First-principles data

- YAG (Y3Al5O12) (Ia-3d), Gd on Al's site, on the 16a site with 6 O neighbours at a mean 1.92 Å: DD-RSH-CAM (remark: this charge state isn't settled) minimum Gd–O interatomic distance in charge state +2 2.15 angstrom, off-centre displacement of the Gd atom at charge +2 0.11 angstrom, minimum Gd–O interatomic distance in charge state 0 2.22 angstrom, off-centre displacement of the Gd atom at charge 0 0.00 angstrom